Within PBE, Ta2S (P4/nmm) is found to have a net magnetic moment of 0.00 μB per atom.
BaGa2Te4 (I422) was studied in r2SCAN+rVV10, where its net magnetic moment equals 0.00 μB per atom.
Within r2SCAN, LuRu2 (Fd-3m) is found to have a net magnetic moment of 0.10 μB per atom.
Within r2SCAN+rVV10, KAs2Te (Pnma) is found to have a net magnetic moment of 0.00 μB per atom.
(NH4)2(Br2)Br2 (I4/mmm) was studied in r2SCAN+rVV10, where its net magnetic moment equals 0.00 μB per atom.
Within r2SCAN, LuBeSn (P6_3/mmc) is found to have a net magnetic moment of 0.00 μB per atom.
ZrCoGeO (P4/nmm) was studied in r2SCAN, where its net magnetic moment equals 0.00 μB per atom.
RbCaO3(O2)2 (Pm) was studied in r2SCAN (remark: the magnetic order is undecided), where its net magnetic moment equals 0.11 μB per atom.
PdF4 (I4_1md) was studied in r2SCAN, where its net magnetic moment equals 0.00 μB per atom.
LiMgP (Pnma) was studied in LAK, where its net magnetic moment equals 0.00 μB per atom.
FeBe3 (Pm-3m) was studied in r2SCAN, where its net magnetic moment equals 0.43 μB per atom.
Within PBE, TbNiIn2 (Cmcm) (remark: 4f moments left out) is found to have a net magnetic moment of 0.00 μB per atom.
Within r2SCAN, CaIrGe (Pnma) is found to have a net magnetic moment of 0.00 μB per atom.
Within r2SCAN+rVV10, Na2SrCdAs2 (Pmc2_1) is found to have a net magnetic moment of 0.00 μB per atom.
Within r2SCAN+rVV10, B4Se5S (P2_1/m) is found to have a net magnetic moment of 0.00 μB per atom.
LiAlO2 (I4_1/amd) was studied in r2SCANh, where its net magnetic moment equals 0.00 μB per atom.
Within PBE, Rb2LiAgTe2 (P-4m2) is found to have a net magnetic moment of 0.00 μB per atom.
Within r2SCAN, CdAu2F8 (P422) is found to have a net magnetic moment of 0.00 μB per atom.
Within HSE06, Lu2Hf2O7 (Ama2) is found to have a net magnetic moment of 0.00 μB per atom.
Within r2SCAN, WCoB (Pnma) is found to have a net magnetic moment of 0.00 μB per atom.
Within r2SCAN+rVV10, Li4P2Se6 (P-31m) is found to have a net magnetic moment of 0.00 μB per atom.
Mo3O8 (Cmmm) was studied in r2SCAN, where its net magnetic moment equals 0.00 μB per atom.
Within r2SCAN, Ag6Al2Si2O9 (P-1) is found to have a net magnetic moment of 0.00 μB per atom.
Ag2BaHg2O4 (P4/nbm) was studied in PBE, where its net magnetic moment equals 0.00 μB per atom.
Within HSE06, Sr2NBr (R-3m) is found to have a net magnetic moment of 0.00 μB per atom.
Cs2PbFe(CN)6 (Fm-3m) was studied in r2SCAN+rVV10, where its net magnetic moment equals 0.00 μB per atom.
Ac2CuTl (P4/mmm) was studied in PBEsol, where its net magnetic moment equals 0.00 μB per atom.
Within r2SCAN+rVV10, Ca(OH)2 (C2/c) is found to have a net magnetic moment of 0.00 μB per atom.
AgCa2YSe4 (Cmmm) was studied in r2SCAN+rVV10, where its net magnetic moment equals 0.00 μB per atom.
Within r2SCAN+rVV10, MnSbF5 (P-1) is found to have a net magnetic moment of 0.00 μB per atom.
UAgP (P6_3/mmc) was studied in PBE, where its net magnetic moment equals 0.96 μB per atom.
CuPt3AuS4 (P2_1) was studied in PBEsol, where its net magnetic moment equals 0.00 μB per atom.